## K$_3$CrNp$_3$S$_8$ (R$\bar{3}$m, #166)
DFT-HSE06 results
theoretical band gap: 0.44 eV